amorphous Al2O3 on amorphous InGa3Zn2O8, Al atom (bonded to 4 O at 1.73 to 1.80 Å; 3.4 Å from the defect's centre; 2.3 Å into the amorphous Al2O3 from the interface) at an O vacancy (charge +2; 1.2 Å into the amorphous Al2O3 from the interface) in a stack / PBEsol ΔSCF on HSE06 geometries (remark: atoms' shifts narrowly missed their lab check; one small model of the interface; includes a wider rearrangement of the stack; atoms move off their sites; the frozen core made Al's shifts 12% off in test molecules) / core-level Al 2p binding-energy shift (relative to the same atom without the defect) 0.89 eV / initial-state part of the Al 2p shift (relative to the same atom without the defect) 0.90 eV / final-state (screening) part of the Al 2p shift (relative to the same atom without the defect) -0.01 eV
non-crystalline Al2O3 confined between the (001) faces of two TaN electrodes, Al atom (bonded to 4 O at 1.73 to 1.81 Å; 3.4 Å into the amorphous Al2O3 from the electrode's outer plane) in a stack / PBEsol ΔSCF on r2SCAN geometries (remark: atoms' shifts narrowly missed their lab check; one small model of the interface; the stack has a lower, rebuilt form; the shift's zero is unsure by a few tenths of an eV; the frozen core made Al's shifts 12% off in test molecules) / core-level Al 2p binding-energy shift (relative to the mean line 3 to 5.5 Å from the metal in the amorphous Al2O3) -0.02 eV / initial-state part of the Al 2p shift (relative to the mean line 3 to 5.5 Å from the metal in the amorphous Al2O3) -0.03 eV / final-state (screening) part of the Al 2p shift (relative to the mean line 3 to 5.5 Å from the metal in the amorphous Al2O3) 0.01 eV
a-Al2O3 on a-InGaZn4O7, Al atom (bonded to 5 O at 1.75 to 2.08 Å; bonded to the added O; 2.1 Å into the amorphous Al2O3 from the interface) at interstitial O (charge -2; 0.3 Å into the amorphous Al2O3 from the interface) in a stack / HSE06 ΔSCF (remark: atoms' shifts narrowly missed their lab check; one small model of the interface; includes a wider rearrangement of the stack; atoms move off their sites; the frozen core made Al's shifts 12% off in test molecules) / core-level Al 2p binding-energy shift (relative to the mean line inside the amorphous Al2O3 without the defect) -0.54 eV
sapphire (aluminum(III) oxide), La_Al–F_O, charge -1, atom: Al with 1 F at 1.81 Å and 5 O at 1.86 to 2.04 Å, 1.8 Å from the defect / PBEsol ΔSCF on r2SCAN geometries (remark: such values missed their lab check, which had only other elements) / core-level Al 2p binding-energy shift (relative to the perfect crystal) -0.73 eV
Al2O3 layer on the (0001) surface of Al0.25Ga0.75N, Al atom (bonded to 3 N at 1.90 to 1.99 Å and 1 Ga at 2.72 Å; 1.8 Å from the defect's centre; 3.7 Å into the Al0.25Ga0.75N from the interface at the Ga face (0001) of Al0.25Ga0.75N) at an N vacancy (charge -1; 4.0 Å into the Al0.25Ga0.75N from the interface at the Ga face (0001) of Al0.25Ga0.75N) in a stack / r2SCAN ΔSCF on HSE06 geometries (remark: atoms' shifts narrowly missed their lab check; one small model of the interface; the glass has partly ordered; the frozen core made Al's shifts 12% off in test molecules) / core-level Al 2p binding-energy shift (relative to the same atom without the defect) -0.58 eV
SiO2/Al0.25Ga0.75N system (polar Al0.25Ga0.75N orientations), Al atom (bonded to 4 N at 1.80 to 1.91 Å; 1.8 Å from the defect's centre; 1.4 Å into the Al0.25Ga0.75N from the interface at the N face (000-1) of Al0.25Ga0.75N) at an N dangling bond (backed by two Al and one Ga) (charge -1; 1.1 Å into the Al0.25Ga0.75N from the interface at the N face (000-1) of Al0.25Ga0.75N) in a stack / r2SCAN ΔSCF on HSE06 geometries (remark: atoms' shifts narrowly missed their lab check; one small model of the interface; the frozen core made Al's shifts 12% off in test molecules) / core-level Al 2p binding-energy shift (relative to the same atom without the defect) -1.06 eV
epitaxial Al0.25Ga0.75N constrained to the in-plane lattice of its GaN(0001) substrate, Al atom (bonded to 3 N at 1.86 Å; 2.1 Å from the defect's centre; 4.0 Å into the Al0.25Ga0.75N from the interface at the Ga face (0001) of GaN) at an N vacancy (charge +1; 6.1 Å into the Al0.25Ga0.75N from the interface at the Ga face (0001) of GaN) in a stack / PBEsol ΔSCF on HSE06 geometries (remark: atoms' shifts narrowly missed their lab check; one small model of the interface; the alloy is an ordered stand-in; the frozen core made Al's shifts 12% off in test molecules) / core-level Al 2p binding-energy shift (relative to the mean line inside the Al0.25Ga0.75N without the defect) 0.81 eV / initial-state part of the Al 2p shift (relative to the mean line inside the Al0.25Ga0.75N without the defect) 1.13 eV / final-state (screening) part of the Al 2p shift (relative to the mean line inside the Al0.25Ga0.75N without the defect) -0.32 eV
4H-SiC (space group P63mc), Al on Si's site next to P on Si's site, 4H polytype, charge 0, on the Si site with 4 C at 1.88 to 1.89 Å, atom: Al with 4 C at 1.96 to 2.01 Å, part of the defect / PBEsol ΔSCF on r2SCAN geometries (remark: such values missed their lab check, which had only other elements) / core-level Al 2p binding-energy shift (relative to Al on Si's site at charge -1) 0.49 eV
Al2O3/4H-SiC(0001) stack, Al atom (bonded to 5 O at 1.84 to 1.98 Å; 3.0 Å from the defect's centre; 1.7 Å into the amorphous Al2O3 from the interface at the Si face (0001) of 4H-SiC) at interstitial H (charge +1; 1.2 Å into the amorphous Al2O3 from the interface at the Si face (0001) of 4H-SiC) in a stack / HSE06 ΔSCF (remark: atoms' shifts narrowly missed their lab check; one small model of the interface; the frozen core made Al's shifts 12% off in test molecules) / core-level Al 2p binding-energy shift (relative to the same atom without the defect) 0.19 eV